[HSE12s] Ag₁₂AlGa₅ (space group P6̄2m) (remark: doubtful: it includes the strain energy of another functional's geometry): energy of mixing from Ag2Al and Ag2Ga in the P-62m structure = -0.303 meV/atom